| formula | symmetry | theory | calculated energy band gap [eV] |
|---|---|---|---|
| ScZn<sub>2</sub> | #227 | HSE06 hybrid DFT | 0.0 |
| TiMo2Al | Ama2 | r2SCAN meta-GGA | 0.0 |